{"compound": "orthorhombic Ag3PTe4(1 1 0) surface", "space_group": "Pmn21", "system": "t_film = 11.3 Å", "method": "DFT-PBEsol", "surface energy [J/m2]": 0.1}
{"compound": "VMoN2", "space_group": "P-6m2", "system": "(11-20) surface, 5.6 Å film", "method": "DFT-HSE06", "remark": "doubtful: it includes the strain energy of another functional's geometry", "surface energy [J/m2]": 2.8}
{"compound": "tetragonal In2ZnLa3(1 1 0) surface", "space_group": "P4/mmm", "system": "t_film = 5.3 Å", "method": "BLYP", "remark": "doubtful: it includes the strain energy of another functional's geometry", "surface energy [J/m2]": 0.6}
{"compound": "trigonal SnAlO3(11-20) surface", "space_group": "P-31m", "system": "t_film = 7.5 Å", "method": "vdW-DF3-opt2", "remark": "doubtful: it includes the strain energy of another functional's geometry", "surface energy [J/m2]": 0.8}
{"compound": "tetragonal Pd2Pt5Mg(1 0 0) surface", "space_group": "I4/mmm", "system": "t_film = 3.9 Å", "method": "BEEF-vdW", "remark": "doubtful: it includes the strain energy of another functional's geometry", "surface energy [J/m2]": 1.7}
{"compound": "tetragonal AlRu4Ti5(1 0 1) surface", "space_group": "P4/mmm", "system": "t_film = 12.0 Å", "method": "DFT-PBEsol", "surface energy [J/m2]": 2.8}
{"compound": "ScPdSi", "space_group": "P-6m2", "system": "(11-20) surface, 6.3 Å film", "method": "r2SCAN+SOC", "remark": "doubtful: the cells may differ in a second way, such as a distortion that only some of them made, so their differences needn't come from the stated change", "surface energy [J/m2]": 1.7}
{"compound": "TaRh2Ni", "space_group": "I4/mmm", "system": "(100) surface, 7.7 Å film", "method": "DFT-r2SCAN", "surface energy [J/m2]": 2.6}
{"compound": "monoclinic Sn2Pb3S5(0 1 0) surface", "space_group": "C2/m", "system": "t_film = 8.2 Å", "method": "DFT-PBEsol", "surface energy [J/m2]": 0.3}
{"compound": "monoclinic V2TiBaO8(1 1 0) surface", "space_group": "C2/m", "system": "t_film = 4.7 Å", "method": "DFT-r2SCAN", "surface energy [J/m2]": 0.5}
{"compound": "trigonal Cd6S2Se3Te(10-10) surface", "space_group": "P31m", "system": "t_film = 19.3 Å", "method": "rSCAN", "remark": "doubtful: it includes the strain energy of another functional's geometry", "surface energy [J/m2]": 0.4}
{"compound": "SrMgAu2Zn2", "space_group": "P-3m1", "system": "(11-20) surface, 4.5 Å film", "method": "DFT-PBEsol", "surface energy [J/m2]": 1.0}
{"compound": "tetragonal GdRbTe4(1 0 0) surface", "space_group": "P4/nbm", "system": "t_film = 6.8 Å", "method": "HSEsol", "remark": "doubtful: it includes the strain energy of another functional's geometry", "surface energy [J/m2]": 0.4}
{"compound": "monoclinic Co2Ir3Ru2(1 0 0) surface", "space_group": "C2/m", "system": "t_film = 8.7 Å", "method": "DFT-r2SCAN", "surface energy [J/m2]": 2.5}
{"compound": "orthorhombic GaCsBr4(1 0 0) surface", "space_group": "Pnma", "system": "t_film = 12.2 Å", "method": "r2SCAN+D4", "remark": "doubtful: it includes the strain energy of another functional's geometry", "surface energy [J/m2]": 0.1}
{"compound": "ScZn2", "space_group": "P63/mmc", "system": "(10-10) surface, 13.5 Å film", "method": "optPBE-vdW", "remark": "doubtful: it includes the strain energy of another functional's geometry", "surface energy [J/m2]": 1.3}
{"compound": "tetragonal Al4CuCo2Ru(1 0 0) surface", "space_group": "I4/mmm", "system": "t_film = 7.9 Å", "method": "DFT-r2SCAN", "surface energy [J/m2]": 2.1}
{"compound": "orthorhombic PdPt2B(1 0 0) surface", "space_group": "Cmcm", "system": "t_film = 5.1 Å", "method": "DFT-r2SCAN", "surface energy [J/m2]": 1.7}
{"compound": "tetragonal CoIrCaSi2(1 0 0) surface", "space_group": "I-4m2", "system": "t_film = 5.9 Å", "method": "HSEsol", "remark": "doubtful: it includes the strain energy of another functional's geometry", "surface energy [J/m2]": 2.2}
{"compound": "Zr3IrRh2Zn3", "space_group": "P-62m", "system": "(10-10) surface, 18.8 Å film", "method": "DFT-r2SCAN", "surface energy [J/m2]": 1.9}
{"compound": "MgHf3N", "space_group": "Cmcm", "system": "(110) surface, 12.5 Å film", "method": "HSE12s", "remark": "doubtful: it includes the strain energy of another functional's geometry", "surface energy [J/m2]": 2.2}
{"compound": "ZnBi2F8", "space_group": "C2/m", "system": "(010) surface, 11.0 Å film", "method": "HISS", "remark": "doubtful: it includes the strain energy of another functional's geometry", "surface energy [J/m2]": 0.4}
{"compound": "monoclinic Nb3Ti2N5(1 0 0) surface", "space_group": "C2/m", "system": "t_film = 10.2 Å", "method": "PET-MAD-S 1.6 (machine-learned potential)", "surface energy [J/m2]": 1.5}
{"compound": "tetragonal Al2Cu3Au(0 0 1) surface", "space_group": "I41/amd", "system": "t_film = 17.2 Å", "method": "PET-OMat-S (machine-learned potential)", "surface energy [J/m2]": 1.5}
{"compound": "tetragonal ordered Ta0.8Nb0.2Mo(1 1 0) surface", "space_group": "P4/mmm", "system": "t_film = 9.0 Å", "method": "DFT-r2SCAN", "surface energy [J/m2]": 2.8}
{"compound": "tetragonal VN(1 1 0) surface", "space_group": "I41md", "system": "t_film = 7.5 Å", "method": "WC", "remark": "doubtful: it includes the strain energy of another functional's geometry", "surface energy [J/m2]": 3.4}
{"compound": "cubic InCuAuTi(1 1 0) surface", "space_group": "F-43m", "system": "t_film = 9.0 Å", "method": "MACE-MPA-0 (machine-learned potential)", "surface energy [J/m2]": 1.0}
{"compound": "rhombohedral Ni9Ti2Zr(0001) surface", "space_group": "R-3m", "system": "t_film = 18.7 Å", "method": "DFT-PBEsol", "surface energy [J/m2]": 2.5}
{"compound": "trigonal Cd2KCsSb2(11-20) surface", "space_group": "P-3m1", "system": "t_film = 7.2 Å", "method": "DFT-HSE06", "surface energy [J/m2]": 0.4}
{"compound": "tetragonal SnNbHf(1 0 0) surface", "space_group": "I4/mmm", "system": "t_film = 4.0 Å", "method": "rMS-RPBEl", "remark": "doubtful: it includes the strain energy of another functional's geometry", "surface energy [J/m2]": 1.9}
{"compound": "tetragonal Zn2CuAg(1 0 0) surface", "space_group": "I-4m2", "system": "t_film = 7.4 Å", "method": "DFT-r2SCAN", "surface energy [J/m2]": 1.3}
{"compound": "tetragonal Co2La2Mg(1 0 1) surface", "space_group": "P4/mbm", "system": "t_film = 8.7 Å", "method": "DFT-r2SCAN", "surface energy [J/m2]": 0.6}